Simulation summary

1. B4C (space group Cm), interstitial N: HSE06 hybrid DFT closest nitrogen–boron distance, charge state 0 1.39 angstrom, closest nitrogen–boron distance, charge state -1 1.38 angstrom
2. amorphous In-Zn oxide (In:Zn = 2:1), O atom (bonded to 4 In; 3.25 Å from the defect) at interstitial H (charge -1; as a hydroxyl; nearest metals Zn at 2.3 Å, Zn at 2.5 Å, In at 2.7 Å, In at 2.9 Å and In at 2.9 Å): LAK on r²SCAN geometries (remark: such values missed their lab check; a learned potential made the glass; it may ionize in a larger cell; metals trap two of the electrons, and in HSE06 such forms are almost never as stable as charge +1; includes a lasting rearrangement of the glass; the sign means little, as η is near 1) ¹⁷O QCC (C_Q) 1.14 MHz